DFT results

Pb2HfTiO6 [Fm-3m], uniaxial strain ε = +1.2% along [110]; DFT-PBEsol (remark: doubtful); hole eff. mass (directional harmonic avg.): 0.440 m_e
Ge8S2Se5Te [Pm], +2% uniaxial strain along [100]; rev-vdW-DF2; hole eff. mass (directional harmonic avg.): 0.466 m_e; E(ε) − E(0): 0.465 meV/atom; tension-positive uniaxial stress: 0.358 GPa
CaGa2SnO6 [R-3], at a pressure of 3 GPa; DFT-PBEsol (remark: doubtful); hole eff. mass (directional harmonic avg.): 1.853 m_e
ScIn2AlO6 [R3], uniaxial strain ε = +1% along [0001]; DFT-PBE (remark: doubtful); hole eff. mass (directional harmonic avg.): 2.251 m_e
AsSb3Se3Te3 [Cm]; PBE+D3(BJ) (remark: doubtful: the gap is so narrow that the bands may be inverted); hole eff. mass (directional harmonic avg.): 0.172 m_e
Ca3HfTi2O9 [P-3m1]; DFT-PBEsol; hole eff. mass (directional harmonic avg.): 1.268 m_e
CuTaO3 [R-3c]; mBJ (remark: doubtful); hole eff. mass (directional harmonic avg.): 2.255 m_e
IGZO [R3m], under biaxial strain of +2% in the (0001) plane; DFT-r2SCAN (remark: doubtful); hole eff. mass (directional harmonic avg.): 1.232 m_e
tetragonal zircon BVO, +2.4% axial strain along [110] at fixed cross-section; DFT-PBE; hole eff. mass (directional harmonic avg.): 1.002 m_e; E(ε) − E(0): 2.571 meV/atom; tension-positive uniaxial stress: 2.656 GPa
Li5PS4Cl2 [Amm2], +1% biaxial strain in the (001) plane, other dimensions held; DFT-PBE; hole eff. mass (directional harmonic avg.): 1.544 m_e; E(ε) − E(0): 0.890 meV/atom; average in-plane stress (tensile positive): 0.715 GPa
PZT 50/50 [I4/m], under biaxial strain of +3% in the (001) plane; mBJ; hole eff. mass (directional harmonic avg.): 0.694 m_e
CdMgZn2Se4 [P-42m], under biaxial strain of +0.8% in the (110) plane; PBE+D3(BJ); hole eff. mass (directional harmonic avg.): 0.267 m_e
Cd2HfGeO6 [R3]; PBE+rVV10L; hole eff. mass (directional harmonic avg.): 2.240 m_e
wurtzite ZnO [P63mc], +2% uniaxial strain along [1-100]; r2SCAN+D3(BJ)-ATM; hole eff. mass (directional harmonic avg.): 0.567 m_e; E(ε) − E(0): 1.686 meV/atom; tension-positive uniaxial stress: 2.380 GPa [experiment: unstrained ZnO (wurtzite, P63mc): hole mass 0.59 m_e]
GeSiO4 [Cmmm], -1.6% uniaxial strain along [100]; DFT-PBE; hole eff. mass (directional harmonic avg.): 1.265 m_e
zinc sulphide [P3m1], uniaxial strain ε = -3.6% along [0001]; RPBE; hole eff. mass (directional harmonic avg.): 0.429 m_e [experiment: unstrained ZnS (phase not stated): hole mass 0.59 m_e]
Sc2InGaO6 [R3], under biaxial strain of +1.5% in the (0001) plane; DFT-PBEsol (remark: doubtful); hole eff. mass (directional harmonic avg.): 2.394 m_e
monoclinic silver orthovanadate, under biaxial strain of -1.5% in the (001) plane; DFT-r2SCAN; hole eff. mass (directional harmonic avg.): 1.232 m_e; E(ε) − E(0): 1.404 meV/atom; average in-plane stress (tensile positive): -0.907 GPa
Ge5Si9 [R3m], uniaxial strain ε = +0.75% along [0001]; DFT-PBE; hole eff. mass (directional harmonic avg.): 0.151 m_e; E(ε) − E(0): 0.572 meV/atom; tension-positive uniaxial stress: 1.198 GPa
YSc5In2N8 [R3m]; r2SCAN+D3(BJ); hole eff. mass (directional harmonic avg.): 0.441 m_e
Mg5S4Se [R3m]; LAK; hole eff. mass (directional harmonic avg.): 0.787 m_e
ZrSn3C4 [P-43m]; DFT-r2SCAN; hole eff. mass (directional harmonic avg.): 0.730 m_e
Cs2LiLuCl6 [R-3m]; DFT-r2SCAN; hole eff. mass (directional harmonic avg.): 1.861 m_e
WMoS2Se2 [P-6m2], uniaxial strain ε = -0.5% along [1-100]; GFN1-xTB (tight binding) (remark: doubtful: it relaxed to a cell whose proportions differ from the given one's by over 8%); hole eff. mass (directional harmonic avg.): 1.089 m_e; E(ε) − E(0): 0.236 meV/atom; tension-positive uniaxial stress: -0.823 GPa
In3GaO6 [R3], under +4.5% shear between [11-20] and [0001]; DFT-PBE (remark: doubtful); hole eff. mass (directional harmonic avg.): 1.626 m_e
Mg3CdZn2O6 [P3m1]; DFT-PBEsol; hole eff. mass (directional harmonic avg.): 1.194 m_e
Ba4Cu2O3S3 [Cm]; r2SCAN+D4 (remark: doubtful: the gap is so narrow that the bands may be inverted); hole eff. mass (directional harmonic avg.): 0.230 m_e
In2SeS [P-6m2]; PBE+D3(BJ); hole eff. mass (directional harmonic avg.): 0.155 m_e; Hill shear modulus: 15.59 GPa; E_VRH: 39.62 GPa; elastic modulus C11: 68.48 GPa; elastic modulus C12: 23.80 GPa
Hf2N2S [P63/mmc]; DFT-PBEsol; hole eff. mass (directional harmonic avg.): 0.423 m_e; Hill shear modulus: 80.45 GPa; E_VRH: 210.7 GPa; elastic modulus C11: 304.2 GPa; elastic modulus C12: 172.4 GPa
CdInAlO4 [R3m]; DFT-PBEsol (remark: doubtful: the differences between the cells may be largely numerical noise or rounding); hole eff. mass (directional harmonic avg.): 2.600 m_e
TiSiC2 [P63mc]; DFT-PBEsol (remark: doubtful); hole eff. mass (directional harmonic avg.): 1.565 m_e
KBiHf2O6 [Amm2]; mBJ; hole eff. mass (directional harmonic avg.): 2.101 m_e